## intermetallic Zr₃Co₄Zn in #166
r2SCAN+rVV10 results
density of states within about 0.2 eV of the Fermi level: 0.402 states/eV per atom
spin polarisation near the Fermi level: 38.70 %
largest spin moment on one atom: 1.217 μB

## L12 AgCu₃ in #221
PBEsol results
remark: doubtful
mean Fermi velocity: 8.433 10⁵ m/s

## strontium magnesium platinum germanide (SrMgPtGe₂) in #119
PBEsol results
density of states within about 0.2 eV of the Fermi level: 0.333 states/eV per atom
shear modulus (Hill average): 46.10 GPa
Young's modulus (Hill average): 115.8 GPa
elastic constant C11: 131.8 GPa
elastic constant C12: 39.31 GPa
elastic constant C13: 56.07 GPa

## intermetallic Co₃Ni in #221, at 4.5 GPa
r2SCAN results
lowest optical phonon at the zone centre (negative if imaginary): 193.2 cm⁻¹

## ordered InSe₂.₅S₀.₅ in #1, +1% uniaxial strain along [001]
r2SCAN+D3(BJ) results
volume: 28.2 Å³/atom

## Zn₃SnSSe₃ in #25
PBEsol results
electron effective mass: 0.29 m_e

## intermetallic SrCu₂Ga in #166
r2SCAN results
resistivity from phonons at 300 K (in the basal plane): 10.13 μΩ cm
resistivity from phonons at 300 K (along c): 95.40 μΩ cm
electron-phonon coupling constant λ: 0.452
electrons' mean free path at 300 K: 8.573 nm

## AlRhPdZn in Imm2
HISS results
computed band gap: 0.00 eV

## intermetallic Zr₂Co in #139
EAM (force field) results
remark: without LO-TO splitting
highest zone-center phonon: 210 cm-1

## MoPAs in Cmc21, -2.25% biaxial strain in the (001) plane, other dimensions held
BEEF-vdW results
density of states within about 0.2 eV of the Fermi level: 0.165 states/eV per atom
energy relative to the unstrained cell: 20.43 meV/atom
mean in-plane stress, positive in tension: -9.335 GPa

## intermetallic CuIn in #194, +3% uniaxial strain along [1-100], other dimensions held
HSE06 results
density of states within about 0.2 eV of the Fermi level: 0.384 states/eV per atom
mean Fermi velocity: 12.02 10⁵ m/s
energy relative to the unstrained cell: 6.148 meV/atom
uniaxial stress, positive in tension: 2.886 GPa

## intermetallic Ba₂Zn₂Al in #71
HSE06 results
lowest optical phonon at the zone centre (negative if imaginary): 53.87 cm⁻¹